Calculations on HfNbAlC in P63mc with PW91 (remark: doubtful: it includes the strain energy of another functional's geometry) yield a relative energy vs. the P-3m1 ordering with 0% heteroatomic pairs of -20.66 meV atom⁻¹.
Calculations on HfTaAlC in P-6m2 with TPSS (remark: doubtful: it includes the strain energy of another functional's geometry) yield a relative energy vs. the P-3m1 ordering with 0% heteroatomic pairs of -25.76 meV atom⁻¹.